Simulation summary

InGaZnO4:As (R3m, 11.1% substitution on the Zn site, [As] = 1.4×10²¹ cm⁻³), crystal with distinct Ga and Zn layers, neutral supercell doping, frozen undoped r2SCAN lattice, site point group 1, scalar-relativistic (no SOC) by HSE06 on r2SCAN geometries (remark: not checked against measurements; another form is close in energy, and other methods may prefer it; the valence band edge is ill-defined) -> dopant-induced energy shift of the lowest-lying state split from the valence-band edge -0.226 eV, VBM spectral weight (lowest split component) 13 %, energy shift upon doping of the second-lowest component of the split valence band maximum -0.031 eV, SW of the 2nd-lowest VBM sublevel 29 %, energy shift with doping of the third-lowest level split from the valence band edge 0.116 eV, SW of the third-lowest valence-band-edge sublevel 19 %
γ-polytype InSe (R3m) where N occupies 3.12% of the Se sites, dopant density 5.3 × 10²⁰ cm⁻³, layered bulk, ordered neutral dopant array, 3m site with 3 nearest In in its layer's upper half along z, undoped-host r2SCAN+rVV10 cell, no SOC by r2SCAN on r2SCAN+rVV10 geometries (remark: not checked against measurements; another form is close in energy, and other methods may prefer it; its carriers are neither clearly free nor bound; the valence band edge is ill-defined) -> minority-spin VB edge shift (doped − undoped), lowest split level -0.255 eV, host VBM character of the lowest VBM-derived minority-spin level 42 %, doping-induced shift of the second-lowest level of the split valence band edge (minority spin) 0.289 eV, spectral weight of the second-lowest VBM-derived level (minority spin) 54 %
GaAs (F-43m) with Sn on 1.56% of the As sites (3.4×10²⁰ cm⁻³), periodic array of neutral dopants, at the undoped r2SCAN lattice, no spin-orbit coupling by TASK on r2SCAN geometries (remark: not checked against measurements; its carriers are neither clearly free nor bound; the valence band edge is ill-defined) -> dopant-induced energy shift of the lowest-lying state split from the valence-band edge -0.289 eV, VBM spectral weight (lowest split component) 28 %, energy shift upon doping of the second-lowest component of the split valence band maximum 0.193 eV, SW of the 2nd-lowest VBM sublevel 71 %
BAs (F-43m) with 3.12% of the B atoms replaced by Cd (1.1×10²¹ cm⁻³), periodically repeated neutral dopants, lattice constants fixed at the undoped r2SCAN values, no SOC by LAK on r2SCAN geometries (remark: not checked against measurements; its carriers are neither clearly free nor bound; the valence band edge is ill-defined) -> dopant-induced energy shift of the lowest-lying state split from the valence-band edge -0.779 eV, VBM spectral weight (lowest split component) 30 %, energy shift upon doping of the second-lowest component of the split valence band maximum 0.419 eV, SW of the 2nd-lowest VBM sublevel 66 %
2H-MoSe2 (P63/mmc) with Os on 4.17% of the Mo sites (6.7×10²⁰ cm⁻³), bulk layered crystal, periodic array of neutral dopants, at the undoped r2SCAN+rVV10 lattice, site symmetry mm2, no spin-orbit coupling by HSE06 on r2SCAN+rVV10 geometries (remark: not checked against measurements; another form is close in energy, and other methods may prefer it) -> dopant-induced energy shift of the lowest-lying state split from the valence-band edge -0.080 eV, VBM spectral weight (lowest split component) 86 %, energy shift upon doping of the second-lowest component of the split valence band maximum 0.202 eV, SW of the 2nd-lowest VBM sublevel 11 %
InGaZnO4 (R3m) with Sn on 25% of the Zn sites (3.1×10²¹ cm⁻³), crystal with Ga and Zn in separate layers, periodic array of neutral dopants, at the undoped r2SCAN lattice, site symmetry m, no spin-orbit coupling by HSE06 on r2SCAN geometries (remark: not checked against measurements; the host is distorted throughout the cell; another form is close in energy, and other methods may prefer it; the valence band edge is ill-defined) -> dopant-induced energy shift of the lowest-lying state split from the valence-band edge -0.505 eV, VBM spectral weight (lowest split component) 17 %, energy shift upon doping of the second-lowest component of the split valence band maximum -0.331 eV, SW of the 2nd-lowest VBM sublevel 25 %, energy shift with doping of the third-lowest level split from the valence band edge -0.155 eV, SW of the third-lowest valence-band-edge sublevel 20 %
InAlP2 (P-4m2) with C on 12.5% of the Al sites (1.4×10²¹ cm⁻³), ordered alloy, periodic array of neutral dopants, at the undoped r2SCAN lattice, site symmetry m, no spin-orbit coupling by LAK on r2SCAN geometries (remark: not checked against measurements; another form is close in energy, and other methods may prefer it; the valence band edge is ill-defined) -> shift of the lowest majority-spin VBM-derived level upon doping -0.184 eV, spectral weight carried by the lowest level split from the top of the valence band, for majority spin 8 %, energy shift on doping of the second-lowest component of the split valence band maximum in the majority-spin channel 0.031 eV, majority-spin spectral weight of the second-lowest level of the split valence band edge 45 %, ΔE of the third-lowest VBM-derived level on doping, majority spin 0.223 eV, majority-spin spectral weight of the third-lowest level of the split top of the valence band 12 %
HfS2 (P-3m1) with P on 2.08% of the S sites (6.2×10²⁰ cm⁻³), layered bulk crystal, periodic neutral dopants, pristine r2SCAN+rVV10 cell, no SOC by LAK on r2SCAN+rVV10 geometries (remark: not checked against measurements; the valence band edge is ill-defined) -> minority-spin VB edge shift (doped − undoped), lowest split level -0.237 eV, host VBM character of the lowest VBM-derived minority-spin level 18 %, doping-induced shift of the second-lowest level of the split valence band edge (minority spin) -0.033 eV, spectral weight of the second-lowest VBM-derived level (minority spin) 54 %, doping-induced energy shift of the third-lowest VBM-derived level, minority spin 0.698 eV, spectral weight of the third-lowest level into which the valence band edge splits, minority spin 21 %
Se-substituted In2O3 (Ia-3, 2.08% of O atoms replaced, dopant density 9.5×10²⁰ cm⁻³), periodically repeated neutral dopants, lattice constants fixed at the undoped r2SCAN values, no SOC by HSE06 on r2SCAN geometries (remark: not checked against measurements) -> dopant-induced energy shift of the lowest-lying state split from the valence-band edge -0.068 eV, VBM spectral weight (lowest split component) 25 %, energy shift upon doping of the second-lowest component of the split valence band maximum 0.000 eV, SW of the 2nd-lowest VBM sublevel 63 %